Computed values

According to PBE0-D3(BJ)//ωB97X-D3(BJ), the gas-phase dissociative electron attachment e⁻ + AlCp → Al⁻ + Cp (remark: not checked against measurements) has a thermochemical threshold E_th(0 K) of 3.47 eV.

At the B2GP-PLYP-D3(BJ)//ωB97X-D3(BJ) level, the gas-phase dissociative electron attachment e⁻ + Cu(acac) → Cu⁻ + acac (acac: acetylacetonato) (remark: not checked against measurements) shows a thermochemical threshold E_th(0 K) of 2.46 eV.

According to r2SCAN-D4//ωB97X-D3(BJ), the gas-phase dissociative electron attachment e⁻ + SnMe3(OPh) → SnMe2(OPh) + CH3⁻ (remark: not checked against measurements) has a thermochemical threshold E_th(0 K) of 2.76 eV.

According to PBE0-D3(BJ)//ωB97X-D3(BJ), the gas-phase ion-pair formation e⁻ + SiF2(OEt) → SiF(OEt)⁺ + F⁻ + e⁻ (remark: not checked against measurements) has a thermochemical threshold E_th(0 K) of 10.47 eV.